{"formula": "LaY5Al4", "sg": "P4/mmm, No. 123", "case": "(110) facet, t_film = 7.5 Å", "xc": "HSE06", "remark": "doubtful: the cell's symmetry or starting geometry may have kept it from a lower structure", "work function [eV]": 3.37}
{"formula": "Ni5Si2", "sg": "Cccm, No. 66", "case": "(110) facet, t_film = 10.0 Å", "xc": "BLYP", "work function [eV]": 4.45}
{"formula": "ZrIn2Al", "sg": "I4/mmm, No. 139", "case": "(100) facet, t_film = 4.1 Å", "xc": "r2SCAN+D3(BJ)", "work function [eV]": 4.02}
{"formula": "Ba3Pd2Ge4", "case": "(110) film, about 8 Å thick (on the ordered crystal's own axes), with Zn for the outermost Pd", "xc": "r²SCAN", "work function [eV]": 3.02}
{"formula": "Ti4AuZnC2", "sg": "P-6m2", "case": "(11-20) surface, 7.6 Å film", "xc": "HSE06", "work function [eV]": 3.41}
{"formula": "LiNd2O3H", "sg": "Immm", "case": "(010) surface, 7.3 Å film", "xc": "PBEsol", "work function [eV]": 2.98}
{"formula": "NiSe", "sg": "P-3m1, No. 164", "case": "isolated sheet, 4 layers thick", "xc": "HSE06", "work function [eV]": 4.99}
{"formula": "TaCuZn2", "case": "(110) film, about 8 Å thick", "xc": "WC", "work function [eV]": 3.92}
{"formula": "Ru2AgCu3", "sg": "Amm2", "case": "(110) surface, 4.4 Å film", "xc": "r²SCAN", "work function [eV]": 4.78}
{"formula": "Mg5In2Sn2", "sg": "C2/m, No. 12", "case": "(001) facet, t_film = 6.2 Å", "xc": "r²SCAN", "work function [eV]": 3.91}
{"formula": "IrPTe", "sg": "Pmn21", "case": "(010) surface, 4.9 Å film", "xc": "r²SCAN", "remark": "doubtful", "work function [eV]": 4.90}
{"formula": "HfZrMoZn", "sg": "F-43m, No. 216", "case": "(110) facet, t_film = 7.0 Å", "xc": "v2-sregTM", "work function [eV]": 4.38}
{"formula": "TiSi", "sg": "Cmcm, No. 63", "case": "(010) facet, t_film = 9.3 Å", "xc": "r²SCAN", "work function [eV]": 3.49}
{"formula": "Y4CuIn", "sg": "P21/m, No. 11", "case": "(010) facet, t_film = 7.0 Å", "xc": "r²SCAN", "work function [eV]": 2.63}
{"formula": "Ca2Ir2Al3", "sg": "C2/m", "case": "(001) surface, 12.8 Å film", "xc": "N12", "work function [eV]": 3.42}
{"formula": "Ni2AuCuSn4", "sg": "P-3m1, No. 164", "case": "(10-10) facet, t_film = 3.5 Å", "xc": "r²SCAN", "work function [eV]": 4.47}